First-principles data

| formula | system | method | remark | d(Ru_ads–O_surf), shortest [Å] | vertical distance of the precursor's Ru above the undisturbed layer's highest heavy atom [Å] | net Bader charge of the adsorbed molecule [e] |
|---|---|---|---|---|---|---|
| amorphous SiO2 with 4.1×10¹⁴ OH/cm² | RuO4 adsorbed on a full inhibitor layer of CF3COOH (bound by CF3COOH + OH* → C2O2F3* + H2O; 3.4 per nm²), less one molecule per cell,, A = 1.45 nm² per cell | r2SCAN+rVV10 | one patch of a glass that a learned potential made; the slab has a lower form | 3.08 | -1.6 | -0.01 |